* ordered Cs1.5Rb0.5RuO4 [P-3m1, no. 164]: r2SCAN calculated band-gap energy 1.4 eV
* LaAgZn3 [Cmcm]: r2SCAN shortest Zn–Zn distance 2.54 Å, distance between the nearest silver and zinc atoms 2.60 Å, distance between the nearest lanthanum and zinc atoms 3.22 Å
* C8H8HoNO9 [P-1, no. 2]: r2SCAN+rVV10 C11 44.1 GPa, C12 15.6 GPa, C13 22.2 GPa, C22 63.1 GPa, C23 37.6 GPa, C33 88.6 GPa
* TaCu3Se3S [R3m, no. 160]: r2SCAN ⟨q_Bader⟩(Cu) 0.39 e, ⟨q_Bader⟩(Ta) 1.72 e, ⟨q_Bader⟩(Se) -0.68 e, ⟨q_Bader⟩(S) -0.84 e
* SnIr3Mg2 [P-3m1, no. 164], Mössbauer signal from 119Sn nuclei: r2SCAN δ(Sn) relative to CaSnO3 or SnO2 1.01 mm/s, QS(Sn) 0.05 mm/s, tin electric field gradient (V_zz) -0.57 ×10²¹ V/m², (V_xx − V_yy)/V_zz at the Sn site 0.00
* Pd4MgLa2Si3 [P-4m2, no. 115]: r2SCAN bulk elastic modulus 115 GPa
* AgBi2SbS6 [R3]: r2SCAN+rVV10 silver electric field gradient (V_zz) 19.8 ×10²¹ V/m², (V_xx − V_yy)/V_zz at the Ag site 0.00, antimony electric field gradient (V_zz) -0.20 ×10²¹ V/m², (V_xx − V_yy)/V_zz at the Sb site 0.00, magnitude of the Sb quadrupole coupling constant 2.64 MHz, Sb NQR frequency ν_NQR (highest line) 0.791 MHz
* Nb3HfO6 [R-3, no. 148]: r2SCAN energy spacing of the two uppermost valence bands 0.35 eV
* Cs3N4H15 [I-43d, no. 220]: r2SCAN cesium electric field gradient (V_zz) -0.83 ×10²¹ V/m², (V_xx − V_yy)/V_zz at the Cs site 0.00, magnitude of the Cs quadrupole coupling constant 0.069 MHz, Cs NQR frequency ν_NQR (highest line) 0.015 MHz, nitrogen electric field gradient (V_zz) -6.94 ×10²¹ V/m², (V_xx − V_yy)/V_zz at the N site 0.00
* AgCaAs [Pnma, no. 62]: r2SCAN C44 43.1 GPa, C55 34.3 GPa, C66 38.0 GPa
* PbCdCa [P-62m, no. 189]: r2SCAN optical reflectivity R at 450 nm 58 %, optical reflectivity R at 550 nm 60 %, optical reflectivity R at 633 nm 62 %, optical reflectivity R at 650 nm 62 %
* ordered Ti5Ge1.5Si1.5 [P-62m, no. 189]: r2SCAN number of 3d electrons per titanium atom in filled states 3.0, occupied Ti 3d band centre relative to E_F -1.66 eV, number of 4s electrons per germanium atom in filled states 1.4, occupied Ge 4s band centre relative to E_F -9.26 eV, number of 4p electrons per germanium atom in filled states 3.2, occupied Ge 4p band centre relative to E_F -3.16 eV
* ZnCuPt4 [P4/mmm, no. 123]: r2SCAN product of resistivity and electron mean free path along the least favourable axis 13.8 ×10⁻¹⁶ Ω m²
* ScTiSi [P-62m]: r2SCAN real part ε_1 of the complex permittivity for 633 nm light 3.1, imaginary permittivity ε″ at 633 nm 16
* CeCdBr6 [C2/m]: r2SCAN+rVV10 hole effective mass along a direction 7° from [10−1] 1.8 mₑ, hole effective mass along a direction 7° from [101] 3.0 mₑ, hole effective mass along [010] 3.2 mₑ
* Ta4SiC2 [Cmcm, no. 63]: r2SCAN bulk elastic modulus 265 GPa
* cubic KClO4 [F-43m]: r2SCAN density of states effective mass for electrons 0.62 mₑ, effective density of states at the conduction band edge at 300 K 1.2e+19 cm^-3, energy difference between the first and second conduction bands 1.65 eV, valence-band hole effective mass 3.7 mₑ, m*_DOS,h 17 mₑ, VB effective density of states at 300 K 1.7e+21 cm^-3
* AgLaO3 [Pbcm, no. 57]: r2SCAN E_hull 0.0 meV atom⁻¹, energy of cohesion 5.06 eV per atom, ρ 6.53 g cm⁻³
* PtRhFeTa [Pmmm, no. 47]: r2SCAN Ta 5d contribution to N(E_F) in states per eV per Ta atom 0.30, Fe 3d contribution to N(E_F) in states per eV per Fe atom 0.48, Rh 4d contribution to N(E_F) in states per eV per Rh atom 0.17, Pt 5d contribution to N(E_F) in states per eV per Pt atom 0.10
* UBa2As3 [C2/m, no. 12]: r2SCAN+rVV10 centre of gravity of the occupied As 4s states with respect to the top of the valence band -9.11 eV, number of 4p electrons per arsenic atom in filled states 4.2, centre of gravity of the occupied As 4p states with respect to the top of the valence band -1.15 eV
* AuAg [Pmmn, no. 59]: r2SCAN CIELAB lightness 91, CIELAB a* (+ red, − green) 0.00, b* value 26, metric chroma C*_ab 26
* VB3 [R-3m, no. 166]: r2SCAN vanadium electric field gradient (V_zz) -2.05 ×10²¹ V/m², (V_xx − V_yy)/V_zz at the V site 0.00, magnitude of the V quadrupole coupling constant 2.57 MHz, V NQR frequency ν_NQR (highest line) 0.551 MHz
* Nb2TaS6 [C2/m, no. 12]: r2SCAN+rVV10 ΔH_f -1.2 eV per atom
* Bi2La6Sb3Te [C2/m, no. 12]: r2SCAN+rVV10 occupied Te 5s band centre relative to E_F -11.89 eV, number of 5p electrons per tellurium atom in filled states 4.5, occupied Te 5p band centre relative to E_F -3.64 eV
* ordered NaAlSe1.5S0.5 [C2, no. 5]: r2SCAN+rVV10 energy spacing of the two uppermost valence bands 0.29 eV
* Pd8In2P [P4/mmm]: r2SCAN Pd 4d contribution to N(E_F) in states per eV per Pd atom 0.17, In 5s contribution to N(E_F) in states per eV per In atom 0.12, In 5p contribution to N(E_F) in states per eV per In atom 0.15, P 3p contribution to N(E_F) in states per eV per P atom 0.25
* Na2AgYI6 [R3]: r2SCAN+rVV10 ΔH_f -1.3 eV per atom
* ScZr4Se8 [R-3m]: r2SCAN ⟨q_Bader⟩(Sc) 1.73 e, ⟨q_Bader⟩(Zr) 1.89 e, ⟨q_Bader⟩(Se) -1.16 e
* C8H8Cl2CoN4 [I4_122, no. 98]: r2SCAN+rVV10 pressure coefficient of the band gap dE_g/dP -24.5 meV/GPa, calculated volume deformation potential of the band gap a_V 0.45 eV, calculated direct-gap volume deformation potential a_V 0.44 eV, d(log moment)/d(log volume) 0.00, bulk modulus of elasticity 18.4 GPa
* SrZrP2O8 [C2/m, no. 12]: r2SCAN ΔH_f -3.1 eV per atom
* Ba2Pt6BSb [R-3m]: r2SCAN Ba 5d contribution to N(E_F) in states per eV per Ba atom 0.27, Pt 5d contribution to N(E_F) in states per eV per Pt atom 0.40, B 2p contribution to N(E_F) in states per eV per B atom 0.18, Sb 5s contribution to N(E_F) in states per eV per Sb atom 0.019, Sb 5p contribution to N(E_F) in states per eV per Sb atom 0.43
* KPr(SeO4)2 [P21/c]: r2SCAN distance between the nearest selenium and oxygen atoms 1.61 Å, distance between the nearest praseodymium and oxygen atoms 2.47 Å, distance between the nearest potassium and oxygen atoms 2.74 Å